{"formula": "monoclinic HfO2", "case": "Ni_{i} center, charge +3, spin 1/2, about C1 symmetry, nucleus: Ni with 4 O at 1.83 Å and 2 Hf at 2.56 to 2.61 Å, part of the defect and with the most spin", "xc": "DD-PBE0 on HSE06 geometries", "remark": "transition-metal guests' couplings missed their lab check; the orbital term is left out, and may be large", "axial ⁶¹Ni hyperfine coupling b (A∥ = a + 2b) [MHz]": -67.2}